{"compound": "KNaEuNbO5(100)", "space_group": "P4/nmm, no. 129", "system": "8.5-Å-thick slab", "method": "HSEsol", "net moment [μB/atom]": 0.67}
{"compound": "SnInS2Br", "space_group": "P21/m, no. 11", "system": "two-dimensional structure, number of layers: 2", "method": "rev-vdW-DF2", "ionization energy [eV]": 6.33}
{"compound": "Nb8CN4", "space_group": "P4/mmm", "method": "PET-MAD-S 1.6 (machine-learned potential)", "shear modulus (Hill average) [GPa]": 86.03, "Young's modulus (Hill average) [GPa]": 230.2, "elastic constant C11 [GPa]": 431.8, "elastic constant C12 [GPa]": 137.8, "elastic constant C13 [GPa]": 155.7, "elastic constant C33 [GPa]": 374.1}
{"compound": "RbKS", "space_group": "Pnma, no. 62", "system": "substitutional Cs impurity at the Rb site, on 1 of 8 sublattice sites", "method": "GW (G0W0@r2SCAN)", "calculated widest gap near the Fermi level [eV]": 3.984, "calculated gap between filled and empty levels [eV]": 3.984}
{"compound": "Cs2PdH2(001)", "space_group": "Pnnm, no. 58", "system": "10.8-Å-thick slab", "method": "HSE06", "electron affinity [eV]": 0.92}
{"compound": "Ca6RhPt", "space_group": "P-31c, no. 163", "system": "neutral Pt-on-Rh antisite defect, 32-atom cell, chemical potentials of the pure elements", "method": "HSE06", "remark": "doubtful: it includes the strain energy of another functional's geometry", "defect formation energy [eV]": -1.07}
{"compound": "Sc10HfZrAg8", "space_group": "I4/mmm", "method": "PBEsol", "calculated band gap [eV]": 0.00}
{"compound": "Nb4C2SiGe(11-20)", "space_group": "P-6m2, no. 187", "system": "4.8-Å-thick slab", "method": "HISS", "density of states within about 0.2 eV of the Fermi level [states/eV per atom]": 0.259}
{"compound": "HfRuCoAl", "space_group": "F-43m, no. 216", "method": "MS-PBEl", "density of states within about 0.4 eV of the Fermi level [states/eV per atom]": 0.138}
{"compound": "Pd5S", "space_group": "P-1, no. 2", "method": "PET-OMat-S (machine-learned potential)", "bulk modulus [GPa]": 145}
{"compound": "Co2Pd2Ni(11-20)", "space_group": "R3m, no. 160", "system": "3.9-Å-thick slab", "method": "PBEsol", "surface energy [J/m2]": 2.22}
{"compound": "KAsF4", "space_group": "C2", "method": "B1WC", "median energy of the optical transitions [eV]": 12.43}